At the a thermal average over PBEsol's bands (fitted to HSE06's) level, PrScO3 (praseodymium scandate) [Pnma, no. 62] shows a HSE06 conductivity effective mass of electrons of 1.704 mₑ. According to r²SCANh, Mg3CuO4 [Pm-3m, no. 221] (remark: the magnetic order is undecided) has a largest atomic magnetic moment of 0.62 Bohr magnetons, a magnetization of 0.00 T and an energy by which FM order is favored over the best competing order of -8 meV per magnetic atom. At the r²SCAN level, AlInAg2O4 [P-3m1, no. 164] shows a density ρ of 6.82 g/cm3 and a formation energy with respect to competing phases of 95 meV/atom. According to r²SCAN, ZnPtSr [Pnma, no. 62] has a degree of current spin polarization (negative when minority-spin dominated) of 0.00 %, a ħω_p (minimum over directions) of 3.77 eV, a maximum plasma frequency over all directions of 4.58 eV, a ρλ figure of merit of 20.6 10⁻¹⁶ Ω m², a resistivity–mean free path product along the most favorable axis of 16.9 10⁻¹⁶ Ω m² and a ρλ along the worst axis of 24.1 10⁻¹⁶ Ω m².